{"compound": "intermetallic SrMg2", "space_group": "Cmcm", "method": "optB88-vdW", "remark": "doubtful: it includes the strain energy of another functional's geometry", "heat of formation [eV/atom]": -0.05, "measured": "SrMg2 (MgZn2 type (C14), P63/mmc): formation enthalpy = -21.3 kJ/mol (298 K)"}
{"compound": "potassium silver fluoride K2AgF4", "space_group": "I4/mmm", "method": "vdW-DF-C09", "heat of formation [eV/atom]": -2.38}
{"compound": "lead bismuth tantalum oxide Pb2BiTaO6", "space_group": "Amm2", "method": "r2SCAN", "heat of formation [eV/atom]": -1.83}
{"compound": "terbium manganese nickel arsenide Tb2Mn3Ni9As7", "space_group": "P-6", "method": "PBE", "heat of formation [eV/atom]": -0.56}
{"compound": "Li3BiTe4", "space_group": "I-42m", "method": "PBE", "heat of formation [eV/atom]": -0.48}
{"compound": "Sc4Ga3BN8", "space_group": "Pm", "method": "PET-OMat-S (machine-learned potential)", "heat of formation [eV/atom]": -1.01}
{"compound": "Zr2GeSiO8", "space_group": "I-4", "method": "MACE-MPA-0+D3(BJ) (machine-learned potential)", "heat of formation [eV/atom]": -3.03}
{"compound": "scandium tantalum boride ScTaB4", "space_group": "Pmmm", "method": "LDA", "remark": "doubtful: it includes the strain energy of another functional's geometry", "heat of formation [eV/atom]": -0.96}
{"compound": "zirconium niobium titanium silicide Zr3NbTi4Si8", "space_group": "Pmm2", "method": "PBE", "heat of formation [eV/atom]": -0.49}
{"compound": "ruthenium molybdenum nitride RuMoN2", "space_group": "P3m1", "method": "PBEsol", "remark": "doubtful: it includes the strain energy of another functional's geometry", "heat of formation [eV/atom]": 0.00}
{"compound": "Pt2Ni2GeSi3", "space_group": "Pm", "method": "PW91", "heat of formation [eV/atom]": -0.50}
{"compound": "Ge2Ga2S5", "space_group": "P-3m1", "method": "PET-OMat-S (machine-learned potential)", "remark": "doubtful: it includes the strain energy of another functional's geometry", "heat of formation [eV/atom]": -0.37}
{"compound": "aluminum nitride AlN", "method": "PBE", "heat of formation [eV/atom]": -1.41, "measured": "formation enthalpy = -318 kJ/mol (hexagonal, 298.15 K)"}
{"compound": "intermetallic ReAg", "space_group": "Cmmm", "method": "vdW-DF2", "heat of formation [eV/atom]": 0.69}
{"compound": "In2NP", "space_group": "P-6m2", "method": "rev-vdW-DF2", "heat of formation [eV/atom]": 0.68}
{"compound": "zirconium tungsten vanadium carbide ZrWVC3", "space_group": "P3m1", "method": "r2SCAN", "remark": "doubtful: it includes the strain energy of another functional's geometry", "heat of formation [eV/atom]": -0.46}
{"compound": "Al3B5Ge", "space_group": "Amm2", "method": "r2SCAN+D3(BJ)", "remark": "doubtful: it includes the strain energy of another functional's geometry", "heat of formation [eV/atom]": 0.28}
{"compound": "LiMnAs2O7", "space_group": "C2", "method": "PBE+U", "heat of formation [eV/atom]": -1.89}
{"compound": "KZn4As3", "space_group": "P4/mmm", "method": "SCAN", "remark": "doubtful: it includes the strain energy of another functional's geometry", "heat of formation [eV/atom]": -0.33}
{"compound": "SiGeO4", "space_group": "Cmmm", "method": "PBE", "heat of formation [eV/atom]": -2.09}
{"compound": "SnGeSeTe", "space_group": "Pmn21", "method": "rev-vdW-DF2", "heat of formation [eV/atom]": -0.27}
{"compound": "gallium aluminum nitride Ga2AlN3", "space_group": "P3m1", "system": "P3m1 configuration, 17% heteroatomic pairs", "method": "MACE-MPA-0 (machine-learned potential)", "heat of formation [eV/atom]": -0.84}
{"compound": "GeSi2C3", "space_group": "C2/m", "method": "PET-OMAD-S (machine-learned potential)", "heat of formation [eV/atom]": 0.49}
{"compound": "Ba2HfZrO6", "space_group": "P4/mmm", "method": "vdW-DF-cx", "remark": "doubtful: it includes the strain energy of another functional's geometry", "heat of formation [eV/atom]": -3.67}
{"compound": "monoclinic Nb6C5", "method": "PET-OMat-S (machine-learned potential)", "heat of formation [eV/atom]": -0.59}
{"compound": "KBiNb2O6", "space_group": "I-42m", "method": "PBEsol", "heat of formation [eV/atom]": -2.24}
{"compound": "intermetallic TiCoCuAg", "space_group": "P4mm", "method": "PBEsol", "heat of formation [eV/atom]": -0.05}
{"compound": "TiPtS2Se2", "space_group": "C2/m", "method": "LDA", "remark": "doubtful: it includes the strain energy of another functional's geometry", "heat of formation [eV/atom]": -0.73}
{"compound": "ruthenium cobalt iridium silicide Ru2CoIrSi8", "space_group": "R3m", "method": "SevenNet-l3i5 (machine-learned potential)", "heat of formation [eV/atom]": -0.44}
{"compound": "Zn2As2O7", "space_group": "C2/m", "method": "revPBE+D3(BJ)", "heat of formation [eV/atom]": -1.05}
{"compound": "potassium vanadium arsenide KVAs", "space_group": "P4/nmm", "method": "LDA", "remark": "doubtful: it includes the strain energy of another functional's geometry", "heat of formation [eV/atom]": -0.38}
{"compound": "strontium ruthenium niobium oxide Sr2RuNbO6", "space_group": "I4/m", "method": "PBEsol", "remark": "doubtful: it includes the strain energy of another functional's geometry", "heat of formation [eV/atom]": -2.52}